formula; system; method; remark; transition-state energy (relative to the separated reactants) [eV]; activation barrier (from the adsorbed state) [eV]; reaction energy (from the separated reactants to the adsorbed products) [eV]; reaction energy (from the separated reactants to the separated products) [eV]
amorphous SiO2 with 4.1 OH per 100 Å² of surface; "reaction O-[C3H9Si]* + SiH(NMe2)3 → O-SiH(NMe2)2* + [C3H9Si]NMe2 (SiH(NMe2)3 = tris(dimethylamino)silane) at a full inhibitor layer of (dimethylamino)trimethylsilane (bound by SiMe3(NMe2) + H* → SiC3H9* + C2H7N; 2.8 per nm²), lateral cell area: 1.45 nm²"; optB88-vdW//r2SCAN+rVV10; "not checked against measurements; one patch of a glass that a learned potential made; the slab has a lower form"; 1.90; 2.76; 1.38; -0.03